* an extra Ir atom in silicon-rich hydrogenated amorphous silicon nitride (SiN:H) with 13% H, charge +1, mean over cells' lowest sites: r²SCAN (remark: this method missed its lab check; the glass is a bond-switching model) distance between Ir and the closest atom 1.96 Å